DFT results

[BEEF-vdW] La2ZnN2 (lanthanum zinc nitride) (space group I4/mmm), Al substituting for Zn (AlZn), 1 in every 5 substituted: ΔE_sub = -0.7 eV
[r2SCAN+D3(BJ)] ScOCl (space group Pmmn), sheet, 1 layer (remark: doubtful: two programs disagree under rVV10): hole effective mass (harmonic mean over directions) = 1.875 mₑ
[HSE06] Ba2Pd6CuP (barium palladium copper phosphide) (space group R-3m), (11-20) face, 6.8 Å thick layer: vacuum work function = 3.2 eV
[MACE-MPA-0 (machine-learned potential)] Ta2AlC MAX phase (space group P63/mmc), neutral Al vacancy (VAl), 32-atom simulation cell, with respect to the elemental phases: E_f = 2.7 eV
[r2SCAN] Y5GeTe4, (001)-oriented film, around 9 angstroms thick, outermost yttrium swapped out for lutetium: vacuum work function = 3.1 eV
[PBEsol] VOF (space group Pnma): maximum site-projected spin moment = 1.659 μB
[HSE06] Ba2Sc2Au2Te3Se3 (space group Pm): volume = 29 Å³ per atom
[HSE06] SrCaGeO4 (space group Cmcm): mean nearest-neighbour (NN) distance of strontium for a coordination number of 9 = 2.610 angstrom